Within r2SCAN, TiFeP [P-62m] is found to have a magnetic moment of 0.00 μ_B/atom. Within r2SCAN, AgInCr4S8 [F-43m] is found to have an atomic volume of 19.2 Å³ per atom. Within HSE06+D3, CdAlSbTe [No. 160] is found to have a magnetic moment of 0.00 μ_B/atom. Within HSE06, NaLaSe₂ [No. 166] is found to have a computed energy band gap of 2.86 eV. Within r2SCAN, La₃₁Sb [No. 221] is found to have an atomic volume of 36.1 Å³ per atom. Within r2SCAN, Be₂₆SbSe₂₇ [No. 216] is found to have an atomic volume of 17.8 Å³ per atom. K3AsSe3 [P213] was studied in r2SCAN, where its shear modulus of elasticity equals 8 GPa and its modulus of elasticity equals 20 GPa. Within r2SCAN, the (0 0 1) Ca₃Au₂Bi₂ surface [No. 71] is found to have an E_vac − EF of 3.18 eV.